Computed values

Task: estimate the DFT-PBEsol result for the Co solute atom at the (0001) surface of elemental ruthenium in P63/mmc, No. 194 (one Co adatom for each 8.1 Å of step, occupying an fcc hollow on the terrace, with the square-microfaceted close-packed A step, on a non-reconstructed (01-19) vicinal face whose terraces average 10.5 Å across and are bounded alternately by A and B steps).
Answer: Δz above the unrelaxed top layer of the terrace 1.66 Å and nearest Co–Ru separation 2.34 Å

Task: estimate the DFT-PBEsol result for F atom adsorption on the (110) surface of ruthenium monoaluminide in Pm-3m, No. 221 (surface: vicinal (5 4 -1), unreconstructed, step direction: [1-11], terrace width: 10.9 Å, coverage: 1 F per 10.3 Å of step, site: terrace center, Ru neighbors: 1 (terrace)).
Answer: Δz above the unrelaxed top layer of the terrace 2.09 Å and nearest F–Ru separation 1.93 Å